DFT results

Compound; Symmetry; Theory; N K-edge XLD [Mb]; BSE core-exciton binding energy of the first N K-edge peak [eV]
mercury(I) nitrate; P21; BSE on r²SCAN; 11.44; 5.2
nitrate of potash; R3m; BSE on r²SCAN; 21.59; 7.2
Hf2ZrN4; Pnma; BSE on r²SCAN; 1.04; -1.2
NOF; P212121; BSE on r²SCAN; 13.84; 8.4
diammonium hexafluorotitanate; P-3m1; BSE on r²SCAN; 4.39; -0.4
baddeleyite-type tantalum oxide nitride; -; BSE on r²SCAN; 1.31; -1.0
Mg2InSbN4; Pmn21; BSE on r²SCAN; 2.61; -1.5
ordered Sc0.125Al0.875N; Cm; BSE on r²SCAN; 1.25; 1.1
zinc carbodiimide; I-42d; BSE on r²SCAN; 4.48; 2.0
MgAl2SiN4; I-42m; BSE on r²SCAN; 0.86; -1.2
Zn2InPN4; I-4; BSE on r²SCAN; 0.44; -1.7
Zr2ON2; C2/m; BSE on r²SCAN; 2.20; -1.0
Si(NH2)2F2; C2/m; BSE on r²SCAN; 7.95; 1.2
Sr2NCl; R-3m; BSE on r²SCAN; 1.79; -1.0
Mg2InPN4; Pc; BSE on r²SCAN; 1.79; 0.4
silver(I) nitrate; R3c; BSE on r²SCAN; 20.55; 4.4